Calculated properties

r²SCAN+SOC predicts that NaCaLaBr6 in P3, no. 143 ((11-20)-plane biaxial strain: -1.5%) has an energy difference ΔE with respect to the unstrained lattice of 2.031 meV per atom and a direction-averaged in-plane stress σip (positive for tension) of -0.766 GPa.

r²SCAN gives Cs4H4SeS3 in Cm an enthalpy of formation of -0.91 eV atom⁻¹.

PBEsol gives Cd3STe2 in Imm2 (-3% biaxial strain in the (001) plane) a volume of 30.1 Å³ per atom.

PET-OMAD-S (machine-learned potential) gives CaAgSb in F-43m, no. 216 a longitudinal wave speed cL in a polycrystal of 3.866 km/s, a polycrystalline shear wave velocity of 2.176 km/s and a Debye characteristic temperature from elastic data of 245.5 K.

In the lab, Hf2AlC (P63/mmc) shows a density of 9.94 g/cm³ (theoretical density from lattice parameters) and a = 3.28, c = 14.36 Å. r²SCAN gives Hf2AlC MAX phase in P63/mmc a mass per unit volume of 9.934 g/cc, an average nearest-neighbor distance of 2.446 Å, a cell length a of 3.264 Å, a cell parameter along the c axis of 14.35 Å and a ⟨dNN⟩ (Al site, 12-fold coordination) of 3.134 Å.

PET-MAD-S 1.6 (machine-learned potential) gives Ga5AgS8 in F-43m, no. 216 a frequency of the lowest Γ-point optical mode (negative values denote imaginary frequencies) of 46.18 cm⁻¹.

PBEsol gives Hf2Ti2CN in Cmmm, no. 65 a frequency of the lowest Γ-point optical mode (negative values denote imaginary frequencies) of 74.09 cm⁻¹, a total EPC strength λ of 0.336 and an electron mean free path λ (300 K) of 5.753 nm.

HSE06 predicts that ordered PbSe0.25Te0.75 in R-3m, no. 166 has a calculated band gap of 1.07 eV.

DD-r²SCANH predicts that CO2 (carbon dioxide) in C2, no. 5 ((001)-plane biaxial strain: -3%) has a calculated minimum direct band gap of 12.90 eV.

HSE06 gives Zn2Cd4SeTe5 in P3m1 (+3% biaxial strain in the (0001) plane, other dimensions held) a frequency of the lowest Γ-point optical mode (negative values denote imaginary frequencies) of 22.34 cm⁻¹.

r²SCAN+rVV10 gives PdTe2 in P-3m1 a density of states N(E) averaged over approximately EF ± 0.2 eV of 0.456 states/eV per atom and a mean Fermi velocity ⟨vF⟩ of 7.103 10⁵ m/s.

HSE06+D3 predicts that TiCl2 (titanium dichloride) in R3m, no. 160 has a volume of 19.1 Å³ per atom.

BEEF-vdW predicts that Sc2HfCu in P4/mmm, no. 123 (uniaxial [001] strain of -1%) has a volume of 20.2 Å³ per atom.

PBEsol+DMFT gives Ca2FeCo3Si2P2 in C2, no. 5 a long-time d-shell moment in the paramagnet (maximum over sites) of 0.173 Bohr magnetons, a largest equal-time local magnetic moment of any d shell of 1.670 Bohr magnetons and a quasiparticle mass enhancement 1/Z of 1.283.

rev-vdW-DF2 predicts that Hf4RhCd in P4/mmm, no. 123 has a density of states N(E) averaged over approximately EF ± 0.2 eV of 0.654 states/eV per atom.

r²SCAN gives LuIrCoIn in F-43m, no. 216 a mass per unit volume of 13.44 g/cc, an average nearest-neighbor distance of 2.789 Å, a cell length a of 6.442 Å and a ⟨dNN⟩ (Lu site, 8-fold coordination) of 2.789 Å.

r²SCAN predicts that Sr2CdO3 in Immm has an electron effective mass m* of 0.40 m0.

BLYP gives Cd2Zr3O8 in C2/m, no. 12 (uniaxial [001] strain of -2.4%) a calculated band gap of 3.40 eV.

PBEsol predicts that Mg2RuGa in Imm2, no. 44 has a density of states N(E) averaged over approximately EF ± 0.2 eV of 0.253 states/eV per atom, a mean Fermi velocity ⟨vF⟩ of 5.226 10⁵ m/s, an arithmetic mean of the Voigt and Reuss shear moduli of 60.66 GPa, a Hill-averaged Young's modulus of 147.7 GPa, an unscreened plasma energy averaged over polarisation directions of 3.466 eV and a mean ρ0 × λ over crystal directions of 23.12 10⁻¹⁶ Ω m².

r²SCAN gives Sr3Sc2O7 in I4/mmm, no. 139 (at the lattice parameters of Ba3Sc2O7) (remark: without LO-TO splitting) a highest phonon wavenumber at q = 0 (without LO–TO splitting) of 504 cm⁻¹.

r²SCAN gives InGeS in P4/nmm, no. 129 an enthalpy of formation of -0.11 eV atom⁻¹.

Experiment gives VO2 (P21/c) at ambient pressure a band gap of 0.7 eV (300 K). PBEsol predicts that rutile vanadium dioxide (pressure: 2.5 GPa) has a calculated band gap of 0.00 eV.

WC gives Mg2RuCd in Imm2, no. 44 (at the lattice parameters of Mg2RuIn) a density of states N(E) averaged over approximately EF ± 0.2 eV of 0.554 states/eV per atom and a mean Fermi velocity ⟨vF⟩ of 4.439 10⁵ m/s.

HSE06 gives MgPt2In in Pmm2, no. 25 (remark: without LO-TO splitting) a highest phonon wavenumber at q = 0 (without LO–TO splitting) of 244 cm⁻¹.